Calculated properties

VRh5Zn2 (I4/mmm, no. 139) by r²SCAN => ε1 at 633 nm -11, optical dielectric constant (imaginary part, 633 nm) 43
Ca2CuSi (R3m, no. 160) by r2SCAN+rVV10 => ε1 at 633 nm -1.6, optical dielectric constant (imaginary part, 633 nm) 6.8
TaNb3In (C2/m, no. 12) by r²SCAN => ε1 at 633 nm -1.4, optical dielectric constant (imaginary part, 633 nm) 28
monoclinic LaCu6 by r²SCAN => ε1 at 633 nm -7.2, optical dielectric constant (imaginary part, 633 nm) 16